DFT-LDA run on MgZrO3 (space group I4/mcm) (remark: doubtful) finished: hole mass (harmonic mean over directions) = 0.833 m_e
DFT (PBE) run on Sn3GeSi2N8 (space group Pm), +1% (001) biaxial strain (remark: doubtful) finished: hole mass (harmonic mean over directions) = 2.022 m_e
SCAN run on KSbO2 (space group R-3m) (remark: doubtful: the gap is so narrow that the bands may be inverted) finished: hole mass (harmonic mean over directions) = 1.991 m_e
DFT (PBEsol) run on PbMg7Se6Te2 (space group Amm2), -2.4% strain applied along the [001] axis finished: hole mass (harmonic mean over directions) = 2.139 m_e, energy relative to the unstrained cell = 0.895 meV/atom, uniaxial stress, positive in tension = -0.389 GPa